DFT results

## CeNiC₂ (Amm2), (100)-oriented surface, outermost layer half a layer of Ce, subsurface NiC₂, pattern: 2 of 2 that end so
r2SCAN results
averaged surface energy E_surf: 1.62 J m⁻²
mean direction-averaged surface stress (tensile positive): 0.9 N/m

## LaAsTe (Pnma), (102) surface, ending in half a plane of As over As and, on the other side, ending in half a plane of As over Te
r2SCAN+rVV10 results
averaged surface energy E_surf: 0.86 J m⁻²
mean direction-averaged surface stress (tensile positive): 0.2 N/m

## WRu₃ (Pmm2), (001)-oriented surface, outermost layer Ru, subsurface W and, on the other side, outermost layer Ru, subsurface Ru and W
r2SCAN results
averaged surface energy E_surf: 2.75 J m⁻²
mean direction-averaged surface stress (tensile positive): 3.8 N/m

## GdAl₃ (R-3m), (01-12)-oriented surface, outermost layer Al, subsurface Gd and, on the other side, outermost layer 2 Al, subsurface GdAl
r2SCAN results
averaged surface energy E_surf: 1.26 J m⁻²
mean direction-averaged surface stress (tensile positive): 1.2 N/m

## NaZn13-type LaCu₁₃, (110)-oriented surface, outermost layer LaCu, subsurface Cu and, on the other side, outermost layer Cu, subsurface 2 Cu
r2SCAN results
averaged surface energy E_surf: 1.58 J m⁻²
mean direction-averaged surface stress (tensile positive): 1.1 N/m

## Ti₂InN MAX phase, (10-11)-oriented surface, outermost layer N, subsurface In and, on the other side, outermost layer In, subsurface Ti
r2SCAN results
averaged surface energy E_surf: 1.71 J m⁻²
mean direction-averaged surface stress (tensile positive): 1.4 N/m

## Ba₂CaPt₇B₂ (R-3m), (0001)-oriented surface, outermost layer Pt, subsurface Ba and, on the other side, outermost layer Ba, subsurface 3 Pt
r2SCAN results
averaged surface energy E_surf: 0.86 J m⁻²
mean direction-averaged surface stress (tensile positive): 2.8 N/m

## Tl2Te3 (C2/c), (100) surface, ending in Te over Tl and, on the other side, ending in Tl over Te
r2SCAN+rVV10 results
averaged surface energy E_surf: 0.37 J m⁻²
mean direction-averaged surface stress (tensile positive): 0.3 N/m